Simulation summary

- the gas-phase reaction cyclo[C(CH(CH3)2)CH2CH2C(CH3)CHCH] → cyclo[C(CH3)CH2CH2C(CHCH3)CHCH] + CH3: ωB97M(2)//PBE0-D3(BJ) heat of reaction, ΔH, at 298 K 291.4 kJ mol⁻¹
- HBr on the bare RuAl(110) surface, coverage 1.00 per nm², reacted: split into Br (on Al and Ru) and H (on Ru), 1 Br-H bond opened: vdW-DF2 (remark: the same calculation in r2SCAN+rVV10 missed its lab check; other products may be lower) E_ads for reactive adsorption from the gas phase (negative if exothermic) -1.83 eV
- 3C-silicon carbide in No. 216, point defect B_C, 3C polytype, charge +1, spin 1, about C3v symmetry, nucleus: C with 4 Si at 1.86 to 1.89 Å, 3.17 Å from the atom with the most spin, mean of 3 alike: DD-PBE0 on HSE06 geometries (remark: the ground state is unsure) carbon-13 contact hyperfine coupling 0.71 MHz, ¹³C anisotropic hyperfine parameter b (A∥ = a + 2b) 1.79 MHz, atomic spin population (Voronoi partitioning) 0.029 electrons
- InGaZnO4 in the amorphous state, Ga atom (neighbours O at 1.86, 1.90, 1.91 and 1.94 Å; nearest metal Zn at 2.94 Å; 2.05 Å from the defect) at an O vacancy (charge +1; the missing O was bonded to 2 In and 2 Ga; nearest metals In at 2.0 Å, Ga at 2.1 Å, Ga at 2.3 Å, In at 2.6 Å and Zn at 2.9 Å): r2SCAN (remark: not checked against measurements; a learned potential made the glass; it may ionize in a larger cell; this method's Ga and In couplings were 30 to 70% too small in two measured radicals; the isotropic part lacks core polarization; this form is never the stable one in HSE06) isotropic hyperfine coupling a_iso of gallium-69 281 MHz, principal hyperfine parameter A_ii(⁶⁹Ga), smallest by absolute value 258 MHz, intermediate-magnitude principal value of the ⁶⁹Ga hyperfine tensor 261 MHz, largest-magnitude principal value of the ⁶⁹Ga hyperfine tensor 324 MHz
- h-BN in P63/mmc, Ti on B's site, with the pure elements as reservoirs: HSE06 (remark: a hybrid suits this metal reservoir poorly; not checked against measurements) formation energy ΔE_f with the Fermi level at the center of the bandgap 3.07 eV, favoured charge state with the Fermi energy at the middle of the band gap 1 e, charge-state +1 formation energy (E_F at the VB maximum) 0.32 eV, charge-state 0 formation energy (E_F at the VB maximum) 3.42 eV, charge-state -1 formation energy (E_F at the VB maximum) 7.95 eV
- Mg/Ta co-substituted wurtzite AlN with cation-site fractions of 16.7% Mg and 8.33% Ta, Al36Mg8Ta4N48 SQS (one configuration), (0001) film strained biaxially by +1%, homogeneous +P to -P or reverse switching through the layered hexagonal structure: PBEsol (remark: not checked against measurements) transition-state energy for polarization switching, relative to the initial polar state 214.4 meV per formula unit, energy of the switched state relative to the initial state, with the dopant sites unchanged 6.3 meV per formula unit, c-axis spontaneous polarization, half the polarization change on switching 120.6 μC cm⁻²
- the reaction CH3NHCH2CH2N(CH3)CH3* → CH3N(CH3)CH2CH2NCH3* + H* on Si-terminated CoSi2(111): harmonic transition-state theory on r²SCAN+rVV10//rev-vdW-DF2 (remark: the same calculation in rev-vdW-DF2 missed its lab check on barriers) log10(k_1/s⁻¹), forward step, T = 200 °C 6.8, log10(k_1/s⁻¹), forward step, T = 300 °C 8.0, log10(k_1/s⁻¹), forward step, T = 400 °C 8.8, log₁₀(k_−1/s⁻¹), reverse step, per site with θ = 1 for each reacting adsorbate, T = 300 °C 4.1, log10 γ at 300 °C, γ = reaction probability per gas-surface collision 0.0
- HF on Si-terminated RhSi(011) (MnP prototype, axes b < a < c): rev-vdW-DF2 adsorption-induced change in zero-point energy 0.03 eV, net adsorbate charge (Bader partitioning of the electron density) -0.10 e, work-function difference between the surface with and without the adsorbate, one adsorbate per 1.58 nm² 0.34 eV, highest harmonic wavenumber of the adsorbate 3446 1/cm